DFT results

compound	symmetry	case	method	remark	result
amorphous Ti30W45N25	-	melt-quenched	DFT (PBEsol)	its elements have begun to separate, so it may depend on the cell's size; a learned potential made the glass	D(E_F) 0.60 states/(eV atom)
NiSi	No. 62	randomly placed Cl atoms on Si sites, 12.0 per 100 lattice sites, or 24% of the Si sites	LDA on PBEsol geometries	a cell changed shape, which a film might not allow	electronic density of states at the Fermi energy, N(E_F) 0.40 states/(eV atom)
Al3Sc	No. 221	randomly placed Ni atoms on Al sites, 2.9 per 100 lattice sites, or 4% of the Al sites	DFT (PBEsol)	-	electronic density of states at the Fermi energy, N(E_F) 0.33 states/(eV atom)
Mo	No. 229	randomly placed Cl atoms on Mo sites, 6.0 per 100 lattice sites	r2SCAN on PBEsol geometries	-	electronic density of states at the Fermi energy, N(E_F) 0.58 states/(eV atom)
Rh	No. 225	randomly placed Ag atoms on Rh sites, 2.9 per 100 lattice sites	DFT (PBEsol)	-	electronic density of states at the Fermi energy, N(E_F) 1.2 states/(eV atom)
RhAl	No. 221	randomly placed F atoms on Rh sites, 6.1 per 100 lattice sites, or 12% of the Rh sites	DFT (PBEsol)	many defects may have changed form on relaxing	electronic density of states at the Fermi energy, N(E_F) 0.21 states/(eV atom)
Cu	No. 225	randomly placed Re atoms on Cu sites, 12.0 per 100 lattice sites	r2SCAN on PBEsol geometries	-	electronic density of states at the Fermi energy, N(E_F) 0.44 states/(eV atom)
Re	No. 194	free-standing 3.11 nm thick (10-10) film, 26 atomic layers, both faces Re-terminated and cut 0.80 Å above the next layer	DFT (r2SCAN)	-	electronic density of states at the Fermi energy, N(E_F) 0.769 states/(eV atom)
Mo3Si	Pm-3n	free-standing 1.12 nm thick (110) film, 13 atomic layers, both faces Si-terminated	PBEsol on rescaled r2SCAN geometries	-	electronic density of states at the Fermi energy, N(E_F) 0.502 states/(eV atom)
structurally amorphous Ir24Ta36N40	-	melt-quenched	DFT (PBEsol)	its elements have begun to separate, so it may depend on the cell's size; a learned potential made the glass	D(E_F) 0.36 states/(eV atom)
structurally amorphous Cr3Si	-	melt-quenched, begun with parallel moments	DFT (PBEsol)	from only one cell; a learned potential made the glass	D(E_F) 0.94 states/(eV atom); energy above the Pm-3n crystal 0.364 eV/atom
Al3Zr	No. 139	free-standing 1.15 nm diameter [100] nanowire, D023 structure, 24 atoms per repeat, as Al18Zr6	DFT (r2SCAN)	magnetic here, unlike the bulk, perhaps spuriously; functionals differ widely on its moments; another spin state competes	electronic density of states at the Fermi energy, N(E_F) 0.478 states/(eV atom)
structurally amorphous Ti30Al45C25	-	melt-quenched	DFT (PBEsol)	some light atoms bonded to each other; a learned potential made the glass	D(E_F) 0.49 states/(eV atom)
NiAl	No. 221	randomly placed In atoms on Al sites, 25.0 per 100 lattice sites, or 50% of the Al sites	r2SCAN on PBEsol geometries	-	electronic density of states at the Fermi energy, N(E_F) 0.39 states/(eV atom)
Ni2Al3	P-3m1	antisite disorder, long-range order parameter 0.50, where 1 is ordered and 0 random	r2SCAN on PBEsol geometries	the lattice partly rebuilt itself on relaxing; not fully relaxed	electronic density of states at the Fermi energy, N(E_F) 0.35 states/(eV atom); excess energy per atom over the defect-free crystal 0.238 eV atom⁻¹
structurally amorphous Ir36Ta24N40	-	melt-quenched	DFT (PBEsol)	some light atoms bonded to each other; its elements have begun to separate, so it may depend on the cell's size; not fully relaxed; a learned potential made the glass	D(E_F) 0.45 states/(eV atom)
NbSi2	No. 180	free-standing 0.87 nm diameter [0001] nanowire, 27 atoms per repeat, as Nb9Si18	PBEsol + non-self-consistent spin-orbit coupling on rescaled r2SCAN geometries	partly reconstructed from the ideal cut; functionals differ widely on its moments	electronic density of states at the Fermi energy, N(E_F) 0.551 states/(eV atom)
PtAl	P213	free-standing 0.73 nm thick (100) film, 6 atomic layers, both faces Al/Pt-terminated and cut 0.92 Å above the next Al/Pt layer, with 4.2 N atoms/nm² adsorbed in an ordered layer on the top face	RPBE on rescaled r2SCAN geometries	-	Fermi-level DOS normalized per conductor atom 0.322 states/(eV atom)
amorphous Ta72Al18N10	-	melt-quenched	DFT (PBEsol)	a learned potential made the glass	D(E_F) 0.64 states/(eV atom)
Ir	No. 225	randomly placed Ti atoms on Ir sites, 2.9 per 100 lattice sites	r2SCAN on PBEsol geometries	-	electronic density of states at the Fermi energy, N(E_F) 0.84 states/(eV atom)
PtAl2	No. 225	free-standing 1.08 nm thick (100) film, 7 atomic layers, both faces Al-terminated	PBEsol + non-self-consistent spin-orbit coupling on rescaled r2SCAN geometries	-	electronic density of states at the Fermi energy, N(E_F) 0.374 states/(eV atom)
structurally amorphous Ti36Al24C40	-	melt-quenched	DFT (PBEsol)	some light atoms bonded to each other; not fully relaxed; a learned potential made the glass	D(E_F) 0.41 states/(eV atom)
structurally amorphous Mo60Si15C25	-	melt-quenched	DFT (PBEsol)	some light atoms bonded to each other; a learned potential made the glass	D(E_F) 0.55 states/(eV atom)
CoSi2	Fm-3m	randomly placed Pt atoms on Co sites, 2.9 per 100 lattice sites, or 9% of the Co sites	DFT (PBEsol)	-	electronic density of states at the Fermi energy, N(E_F) 0.30 states/(eV atom)
ScAl	No. 221	free-standing 1 nm diameter [111] nanowire, 24 atoms per repeat, as Al12Sc12	PBEsol on rescaled r2SCAN geometries	partly reconstructed from the ideal cut	electronic density of states at the Fermi energy, N(E_F) 1.01 states/(eV atom)
TiSi	No. 62	free-standing 1.02 nm diameter [010] nanowire, 20 atoms per repeat, as Ti10Si10	RPBE on rescaled r2SCAN geometries	-	electronic density of states at the Fermi energy, N(E_F) 0.696 states/(eV atom)